Computed values

## NiCoB₂ in P2₁/m, (001) slab, film thickness 16.0 Å
r²SCAN+rVV10 results
remark: doubtful: it includes the strain energy of another functional's geometry
specific surface energy: 2.77 J m⁻²

## YAlO3 in R-3c, (11-20) surface, 8.0 Å film
SevenNet-0 (machine-learned potential) results
specific surface energy: 1.20 J m⁻²

## β-LiAl in Fd-3m, (110) surface, 11.2 Å film
r²SCAN results
remark: doubtful: it includes the strain energy of another functional's geometry
specific surface energy: 0.82 J m⁻²

## tetragonal moly disilicide, (001) slab, film thickness 11.7 Å
PET-OMAD-S (machine-learned potential) results
specific surface energy: 2.39 J m⁻²

## LaAlO3 in I4/mcm, (100) surface, 5.4 Å film
PET-OMAD-S (machine-learned potential) results
specific surface energy: 0.87 J m⁻²

## B3 aluminium arsenide, (110) slab, film thickness 6.1 Å
DFT-LDA results
remark: doubtful: it includes the strain energy of another functional's geometry
specific surface energy: 0.95 J m⁻²

## GaAl in R3̄m, (101̄0) slab, film thickness 5.0 Å
PET-MAD-S 1.6 (machine-learned potential) results
specific surface energy: 0.63 J m⁻²

## wurtzite beryllium selenide, (112̄0) slab, film thickness 7.3 Å
DFT-LDA results
remark: doubtful: it includes the strain energy of another functional's geometry
specific surface energy: 0.65 J m⁻²

## CoCu in P2/m, (001) slab, film thickness 22.3 Å
GGA-PBE results
remark: doubtful: it includes the strain energy of another functional's geometry
specific surface energy: 1.54 J m⁻²

## B2 WMo, (110) slab, film thickness 13.3 Å
PET-OMat-S (machine-learned potential) results
specific surface energy: 3.00 J m⁻²

## Li₄BaN₂ in I4₁/amd, (110) slab, film thickness 4.1 Å
GGA-PBE results
specific surface energy: 1.06 J m⁻²

## Ru2FeSi in Fm-3m, (110) surface, 8.3 Å film
GGA-PBEsol results
specific surface energy: 2.69 J m⁻²

## Mg2PCl in P-6m2, (11-20) surface, 6.7 Å film
GGA-PBE results
remark: doubtful: it includes the strain energy of another functional's geometry
specific surface energy: 0.28 J m⁻²

## SrAl₂Si₂ in P3̄m1, (112̄0) slab, film thickness 4.2 Å
PET-OMat-S (machine-learned potential) results
specific surface energy: 0.72 J m⁻²

## TiW in Cmmm, (100) slab, film thickness 9.4 Å
r²SCAN results
remark: doubtful: it includes the strain energy of another functional's geometry
specific surface energy: 2.84 J m⁻²

## CdSnP2 in R3m, (11-20) surface, 8.5 Å film
GGA-PBE results
specific surface energy: 0.45 J m⁻²

## MnFe₂Co in P3m1, (112̄0) slab, film thickness 7.3 Å
MEAM (force field) results
specific surface energy: 2.09 J m⁻²

## chalcopyrite zinc germanium diarsenide in I4̄2d, (110) slab, film thickness 7.9 Å
MACE-MPA-0 (machine-learned potential) results
specific surface energy: 0.53 J m⁻²

## pyrite-type platinum diantimonide, (001) slab, film thickness 6.5 Å
GGA-PBE results
specific surface energy: 0.68 J m⁻²

## defect stannite zinc gallium sulfide, (101) slab, film thickness 13.9 Å
GGA-PBEsol results
specific surface energy: 0.62 J m⁻²

## YSc₂Al₂N₅ in C2/m, (100) slab, film thickness 4.6 Å
PET-MAD-S 1.6+D3(BJ) (machine-learned potential) results
specific surface energy: 3.47 J m⁻²

## alpha-cobalt metal, (0001) slab, film thickness 18.1 Å
MACE-MPA-0 (machine-learned potential) results
specific surface energy: 2.27 J m⁻²
measured: Co (β (HCP), P63/mmc): mean surface energy 2.1 J/m²

## FePt₂Hg in P4/mmm, (110) slab, film thickness 4.1 Å
SevenNet-0 (machine-learned potential) results
specific surface energy: 0.83 J m⁻²

## awaruite (FeNi₃), (111) slab, film thickness 4.0 Å
GGA-PBEsol results
specific surface energy: 2.37 J m⁻²